DFT results

Formula, Space group, Theory, Remark, net magnetic moment μ [μB/atom]
Li4TeO5, P-1, r²SCAN, -, 0.00
InScS2Cl2, "Pmmn, No. 59", r²SCAN, -, 0.00
AlBaSiH, "P3m1, No. 156", r²SCAN, -, 0.00
HgCaOCl2, "C2/m, No. 12", r²SCAN+rVV10, -, 0.00
ReWB, "Fmmm, No. 69", r²SCAN, -, 0.00
AlHS2, P21, r²SCAN, -, 0.00
CuSc3O, "R-3c, No. 167", r²SCAN+rVV10, -, 0.00
LiThCuP2, Pnma, LDA, -, 0.00
Li8B18O, "P-3m1, No. 164", r²SCAN, -, 0.00
KCs3I4, "Pm-3m, No. 221", r²SCAN+rVV10, -, 0.00
LiZn2GaO4, Pmn21, HSE06, -, 0.00
TaIrSr2O6, "P21/c, No. 14", r²SCAN, -, 0.00
ScTlTe2, "P63/mmc, No. 194", r²SCAN+rVV10, -, 0.00
Cu3CsO2, "P-3m1, No. 164", HSE06, -, 0.00
SrNaPO4, "Pnma, No. 62", r²SCAN+rVV10, -, 0.00
K2In2Al3F13, C2/m, r²SCAN+rVV10, -, 0.00
NbOBr3, "Ama2, No. 40", r²SCAN+rVV10, -, 0.00
Hg3Cu6As4S12, "R3, No. 146", HSE06, -, 0.00
CdCuNaS2, "P3m1, No. 156", r²SCAN, -, 0.00
SnAlK, "P4/nmm, No. 129", r²SCAN, -, 0.00
HP-Bi2O3, -, r²SCAN, -, 0.00
CuI, "P63/mmc, No. 194", vdW-DF3-opt2, -, 0.00
BeP2O6, "Cc, No. 9", r²SCAN+rVV10, -, 0.00
CdYSb, "P4/nmm, No. 129", r²SCAN, -, 0.00
Nb2SrBaO6, "Fm-3m, No. 225", r²SCAN, -, 0.00
PSeCl, "P21/c, No. 14", HSE06+D3, -, 0.00
SbOBr, "Pcca, No. 54", r²SCAN, -, 0.00
full-Heusler VRu2Si, -, r²SCAN, the magnetic order is undecided, 0.00
BiTaOF6, P21, r²SCAN, -, 0.00
ZnMg2Ca2, "I4/mmm, No. 139", PBEsol, -, 0.00
hexagonal LaBr3, P63/m, r²SCAN+rVV10, -, 0.00
AcOBr, "P4/nmm, No. 129", r²SCAN+rVV10, -, 0.00